Computed values

When SiH2ClCH3 + H2 → SiH3Cl + CH4 (gas-phase protonolysis) is calculated with CCSD(T)//ωB97X-D3(BJ), the 298 K reaction enthalpy is -6.7 kJ mol⁻¹. When the gas-phase ligand exchange Mo((CH3)3CN)2Cl2 + Si2H6 → MoH((CH3)3CN)2Cl + SiH3SiH2Cl is calculated with PBE0-D3(BJ)//ωB97X-D3(BJ) (remark: not checked against measurements), the 298 K reaction enthalpy is 42.4 kJ mol⁻¹. When the homogeneous gas reaction in which Hf(CH3)I3 and Al(CH3)3 swap ligands to yield Hf(CH3)2I2 and Al(CH3)2I is calculated with PW6B95-D3(BJ)//ωB97X-D3(BJ) (remark: not checked against measurements), the 298 K reaction enthalpy is 24.6 kJ mol⁻¹. We ran PW6B95-D3(BJ)//ωB97X-D3(BJ) on the homogeneous gas reaction in which RhCl3 oxidatively adds N2H4 to afford Rh(NH2)2Cl3 (remark: the same calculation in ωB97M-V missed its lab check on transition metals' reaction enthalpies; a ground state's spin is unsure) and found that its 298 K reaction enthalpy is -139.8 kJ mol⁻¹.